When the etch step (*Ge)2(*SiH)SiF + HF(g) + H2O(g) → (*Ge)(*SiH)SiF2 + *GeH + H2O(g) (HF breaking the Si-Ge back bond, with H2O as the proton's relay; Ge in place of two of the site's Si neighbours) on mono-H-terminated Si(100)-(2×1) (one H bonded to each dimer atom) (in-plane supercell area: 1.18 nm2) is calculated with r²SCAN+rVV10 (remark: this method missed its lab check on barriers; a higher saddle may lie on the way; the saddle covers only a later part of the step; the saddle covers only part of the step), the reverse activation energy from the adsorbed products is 1.23 eV. When the etch step (*O)2Si(OH)2 + H2O(g) + NH3(g) → (*O)Si(OH)3 + *OH + NH3(g) (H2O breaking the Si-O back bond, with NH3 as the proton's relay; once the site has reacted with 1 H2O) on α-cristobalite SiO2(101) with 4.9 single silanols per nm² (1.63 nm² cell) is calculated with r²SCAN+rVV10 (remark: this method missed its lab check on barriers; a higher saddle may lie on the way; the saddle covers only a later part of the step; the saddle covers only part of the step), the reverse activation energy relative to the adsorbed products is 0.42 eV.